First-principles data

| Formula | Symmetry | Theory | Width of the Fermi-level window between the doping limits [eV] |
|---|---|---|---|
| Be₂Te₃Zn | Cc | derived from HSE06, and from the study of doping limits (r2SCAN+rVV10, against HSE06's band edges) | 2.73 |
| CdCu₂S₄Si | I4̄2m | derived from HSE06, and from the study of doping limits (r2SCAN, against HSE06's band edges) | 1.23 |
| MgO₄SnZn | P4₁22 | derived from HSE06, and from the study of doping limits (r2SCAN, against HSE06's band edges) | 2.65 |
| CuGa3As2Te2 | P-4m2 | derived from HSE06, and from the study of doping limits (r2SCAN, against HSE06's band edges) | 0.98 |
| AlCu₂InS₂Se₂ | P1 | derived from HSE06, and from the study of doping limits (r2SCAN, against HSE06's band edges) | 1.52 |
| Cu2CdSnTeSe3 | Cm | derived from HSE06, and from the study of doping limits (r2SCAN+rVV10, against HSE06's band edges) | 0.47 |
| Sc₂Se₂Te | Immm | derived from HSE06, and from the study of doping limits (r2SCAN+rVV10, against HSE06's band edges) | 1.59 |
| GeO₆SrTe | P312 | derived from HSE06, and from the study of doping limits (r2SCAN, against HSE06's band edges) | 2.84 |
| NaO₄ScTi | Pmc2₁ | derived from HSE06, and from the study of doping limits (r2SCAN+rVV10, against HSE06's band edges) | 1.58 |
| Zn2Sn2As3P | C2 | derived from HSE06, and from the study of doping limits (r2SCAN+rVV10, against HSE06's band edges) | 1.23 |
| As₂BaGa₂ | P2₁/c | derived from HSE06, and from the study of doping limits (r2SCAN+rVV10, against HSE06's band edges) | 1.96 |
| hexagonal WSi2 | P6222 | derived from HSE06, and from the study of doping limits (r2SCAN, against HSE06's band edges) | 2.15 |
| Cd4Te3S | Pmm2 | derived from HSE06, and from the study of doping limits (r2SCAN+rVV10, against HSE06's band edges) | 2.06 |
| GeIn₂MgN₄ | I4̄2m | derived from HSE06, and from the study of doping limits (r2SCAN, against HSE06's band edges) | 1.83 |
| Cu₂In₂S₅Zn | C222₁ | derived from HSE06, and from the study of doping limits (r2SCAN+rVV10, against HSE06's band edges) | 1.07 |
| chalcopyrite zinc silicon arsenide | - | derived from HSE06, and from the study of doping limits (r2SCAN+rVV10, against HSE06's band edges) | 1.76 |
| InAlP2 | P-4m2 | derived from HSE06, and from the study of doping limits (r2SCAN, against HSE06's band edges) | 2.69 |
| AlCuSSe | Cc | derived from HSE06, and from the study of doping limits (r2SCAN, against HSE06's band edges) | 1.59 |
| BaMg₂Sb₂ | P3̄m1 | derived from HSE06, and from the study of doping limits (r2SCAN+rVV10, against HSE06's band edges) | 2.05 |
| Al₂HgTe₄ | I4̄ | derived from HSE06, and from the study of doping limits (r2SCAN, against HSE06's band edges) | 1.23 |
| half-Heusler lithium zinc phosphide | - | derived from HSE06, and from the study of doping limits (r2SCAN, against HSE06's band edges) | 1.52 |
| GaInO₅Sn | P2/m | derived from HSE06, and from the study of doping limits (r2SCAN+rVV10, against HSE06's band edges) | 1.15 |
| SnWO4 | Pnna | derived from HSE06, and from the study of doping limits (r2SCAN, against HSE06's band edges) | 0.86 |
| AuPO4 | C2/c | derived from HSE06, and from the study of doping limits (r2SCAN, against HSE06's band edges) | 3.86 |